La2MgGeO6 (R-3) | DFT (r2SCAN) | largest eigenvalue of κ_lat (r2SCAN, phonon BTE, T = 300 K): 3.69 W m⁻¹ K⁻¹
orthorhombic TiGeO4 (No. 65), temperature: 300 | DFT (r2SCAN) | largest eigenvalue of κ_lat (r2SCAN, phonon BTE, T = 300 K): 28.48 W m⁻¹ K⁻¹ | isotopically pure average lattice thermal conductivity at 300 K (r2SCAN, BTE): 19.85 W m⁻¹ K⁻¹ | 4ph scattering rate Γ_4ph normalised by the total rate for heat-carrying modes at 300 K (BTE with r2SCAN force constants): 7.4 % | phonon MFP at 50% of cumulative κ_L at 300 K from the Boltzmann transport equation with r2SCAN: 24.8 nm | aa component of the lattice thermal conductivity tensor at 300 K (BTE with r2SCAN force constants): 13.74 W m⁻¹ K⁻¹ | component of the lattice thermal conductivity tensor along b at 300 K (DFT-r2SCAN, BTE): 16.40 W m⁻¹ K⁻¹
wurtzite GeSi (P63mc), temperature: 300 | DFT (r2SCAN) | largest eigenvalue of κ_lat (r2SCAN, phonon BTE, T = 300 K): 118.49 W m⁻¹ K⁻¹ | isotopically pure average lattice thermal conductivity at 300 K (r2SCAN, BTE): 158.77 W m⁻¹ K⁻¹ | 4ph scattering rate Γ_4ph normalised by the total rate for heat-carrying modes at 300 K (BTE with r2SCAN force constants): 12.2 % | phonon MFP at 50% of cumulative κ_L at 300 K from the Boltzmann transport equation with r2SCAN: 736.7 nm | aa component of the lattice thermal conductivity tensor at 300 K (BTE with r2SCAN force constants): 118.49 W m⁻¹ K⁻¹ | component of the lattice thermal conductivity tensor along b at 300 K (DFT-r2SCAN, BTE): 118.49 W m⁻¹ K⁻¹
monoclinic CdSb2 (No. 14) | r²SCAN+rVV10 | largest eigenvalue of κ_lat (r2SCAN, phonon BTE, T = 300 K): 3.23 W m⁻¹ K⁻¹
monoclinic Ca3Si8P14 (No. 14) | DFT (r2SCAN) | largest eigenvalue of κ_lat (r2SCAN, phonon BTE, T = 300 K): 3.79 W m⁻¹ K⁻¹
triclinic Cu2GeO3 (No. 2), temperature: 300 | DFT (r2SCAN) | largest eigenvalue of κ_lat (r2SCAN, phonon BTE, T = 300 K): 16.41 W m⁻¹ K⁻¹ | isotopically pure average lattice thermal conductivity at 300 K (r2SCAN, BTE): 11.45 W m⁻¹ K⁻¹ | 4ph scattering rate Γ_4ph normalised by the total rate for heat-carrying modes at 300 K (BTE with r2SCAN force constants): 13.4 % | phonon MFP at 50% of cumulative κ_L at 300 K from the Boltzmann transport equation with r2SCAN: 64.3 nm | aa component of the lattice thermal conductivity tensor at 300 K (BTE with r2SCAN force constants): 11.31 W m⁻¹ K⁻¹ | component of the lattice thermal conductivity tensor along b at 300 K (DFT-r2SCAN, BTE): 16.30 W m⁻¹ K⁻¹
calcite-type aluminum orthoborate (No. 167), temperature: 300, grain: 20 | DFT (r2SCAN) | largest eigenvalue of κ_lat (r2SCAN, phonon BTE, T = 300 K): 45.18 W m⁻¹ K⁻¹ | isotopically pure average lattice thermal conductivity at 300 K (r2SCAN, BTE): 44.94 W m⁻¹ K⁻¹ | 4ph scattering rate Γ_4ph normalised by the total rate for heat-carrying modes at 300 K (BTE with r2SCAN force constants): 3.3 % | phonon MFP at 50% of cumulative κ_L at 300 K from the Boltzmann transport equation with r2SCAN: 36.4 nm | aa component of the lattice thermal conductivity tensor at 300 K (BTE with r2SCAN force constants): 45.18 W m⁻¹ K⁻¹ | component of the lattice thermal conductivity tensor along b at 300 K (DFT-r2SCAN, BTE): 45.18 W m⁻¹ K⁻¹
rhombohedral InZnNS (No. 160), temperature: 300, grain: 20 | r²SCAN+rVV10 | largest eigenvalue of κ_lat (r2SCAN, phonon BTE, T = 300 K): 35.45 W m⁻¹ K⁻¹ | isotopically pure average lattice thermal conductivity at 300 K (r2SCAN, BTE): 31.51 W m⁻¹ K⁻¹ | 4ph scattering rate Γ_4ph normalised by the total rate for heat-carrying modes at 300 K (BTE with r2SCAN force constants): 15.0 % | phonon MFP at 50% of cumulative κ_L at 300 K from the Boltzmann transport equation with r2SCAN: 249.7 nm | aa component of the lattice thermal conductivity tensor at 300 K (BTE with r2SCAN force constants): 35.45 W m⁻¹ K⁻¹ | component of the lattice thermal conductivity tensor along b at 300 K (DFT-r2SCAN, BTE): 35.45 W m⁻¹ K⁻¹
tetragonal SnTiRu2 (No. 139) | r²SCAN+rVV10 | largest eigenvalue of κ_lat (r2SCAN, phonon BTE, T = 300 K): 18.19 W m⁻¹ K⁻¹ | increase in lattice thermal conductivity on isotopic purification at 300 K (dispersion-corrected r2SCAN): 17.9 %
monoclinic MoTlF4 (No. 14), temperature: 300 | DFT (r2SCAN) (remark: without scattering by spins) | largest eigenvalue of κ_lat (r2SCAN, phonon BTE, T = 300 K): 0.52 W m⁻¹ K⁻¹ | isotopically pure average lattice thermal conductivity at 300 K (r2SCAN, BTE): 0.46 W m⁻¹ K⁻¹ | aa component of the lattice thermal conductivity tensor at 300 K (BTE with r2SCAN force constants): 0.35 W m⁻¹ K⁻¹ | component of the lattice thermal conductivity tensor along b at 300 K (DFT-r2SCAN, BTE): 0.51 W m⁻¹ K⁻¹ | c-axis lattice thermal conductivity at 300 K from the Boltzmann transport equation with r2SCAN: 0.52 W m⁻¹ K⁻¹
hexagonal lithium vanadium disulfide (No. 194), temperature: 300 | DFT (r2SCAN) (remark: without scattering by spins) | largest eigenvalue of κ_lat (r2SCAN, phonon BTE, T = 300 K): 16.92 W m⁻¹ K⁻¹ | isotopically pure average lattice thermal conductivity at 300 K (r2SCAN, BTE): 12.67 W m⁻¹ K⁻¹ | aa component of the lattice thermal conductivity tensor at 300 K (BTE with r2SCAN force constants): 16.92 W m⁻¹ K⁻¹ | component of the lattice thermal conductivity tensor along b at 300 K (DFT-r2SCAN, BTE): 16.92 W m⁻¹ K⁻¹ | c-axis lattice thermal conductivity at 300 K from the Boltzmann transport equation with r2SCAN: 3.53 W m⁻¹ K⁻¹
rhombohedral MgHfB2O6 (No. 148), temperature: 300 | DFT (r2SCAN) | largest eigenvalue of κ_lat (r2SCAN, phonon BTE, T = 300 K): 9.97 W m⁻¹ K⁻¹ | isotopically pure average lattice thermal conductivity at 300 K (r2SCAN, BTE): 9.43 W m⁻¹ K⁻¹ | 4ph scattering rate Γ_4ph normalised by the total rate for heat-carrying modes at 300 K (BTE with r2SCAN force constants): 3.8 % | phonon MFP at 50% of cumulative κ_L at 300 K from the Boltzmann transport equation with r2SCAN: 40.6 nm | aa component of the lattice thermal conductivity tensor at 300 K (BTE with r2SCAN force constants): 9.97 W m⁻¹ K⁻¹ | component of the lattice thermal conductivity tensor along b at 300 K (DFT-r2SCAN, BTE): 9.97 W m⁻¹ K⁻¹
orthorhombic RuSi2 (No. 64) | DFT (r2SCAN) | largest eigenvalue of κ_lat (r2SCAN, phonon BTE, T = 300 K): 21.38 W m⁻¹ K⁻¹ | κ_L(isotopically pure)/κ_L(natural) − 1 (r2SCAN, 300 K): 5.5 %
orthorhombic ScSbO4 (No. 65), temperature: 300 | DFT (r2SCAN) | largest eigenvalue of κ_lat (r2SCAN, phonon BTE, T = 300 K): 51.16 W m⁻¹ K⁻¹ | isotopically pure average lattice thermal conductivity at 300 K (r2SCAN, BTE): 33.69 W m⁻¹ K⁻¹ | 4ph scattering rate Γ_4ph normalised by the total rate for heat-carrying modes at 300 K (BTE with r2SCAN force constants): 3.0 % | phonon MFP at 50% of cumulative κ_L at 300 K from the Boltzmann transport equation with r2SCAN: 58.9 nm | aa component of the lattice thermal conductivity tensor at 300 K (BTE with r2SCAN force constants): 29.66 W m⁻¹ K⁻¹ | component of the lattice thermal conductivity tensor along b at 300 K (DFT-r2SCAN, BTE): 19.68 W m⁻¹ K⁻¹
Al2SnO5 (Cm), temperature: 300, grain: 20 | DFT (r2SCAN) | largest eigenvalue of κ_lat (r2SCAN, phonon BTE, T = 300 K): 38.79 W m⁻¹ K⁻¹ | isotopically pure average lattice thermal conductivity at 300 K (r2SCAN, BTE): 24.10 W m⁻¹ K⁻¹ | 4ph scattering rate Γ_4ph normalised by the total rate for heat-carrying modes at 300 K (BTE with r2SCAN force constants): 4.5 % | phonon MFP at 50% of cumulative κ_L at 300 K from the Boltzmann transport equation with r2SCAN: 66.9 nm | aa component of the lattice thermal conductivity tensor at 300 K (BTE with r2SCAN force constants): 14.60 W m⁻¹ K⁻¹ | component of the lattice thermal conductivity tensor along b at 300 K (DFT-r2SCAN, BTE): 38.79 W m⁻¹ K⁻¹
orthorhombic Sn3PtO8 (No. 65), temperature: 300 | DFT (r2SCAN) | largest eigenvalue of κ_lat (r2SCAN, phonon BTE, T = 300 K): 49.09 W m⁻¹ K⁻¹ | isotopically pure average lattice thermal conductivity at 300 K (r2SCAN, BTE): 39.37 W m⁻¹ K⁻¹ | 4ph scattering rate Γ_4ph normalised by the total rate for heat-carrying modes at 300 K (BTE with r2SCAN force constants): 5.7 % | phonon MFP at 50% of cumulative κ_L at 300 K from the Boltzmann transport equation with r2SCAN: 82.8 nm | aa component of the lattice thermal conductivity tensor at 300 K (BTE with r2SCAN force constants): 32.39 W m⁻¹ K⁻¹ | component of the lattice thermal conductivity tensor along b at 300 K (DFT-r2SCAN, BTE): 31.57 W m⁻¹ K⁻¹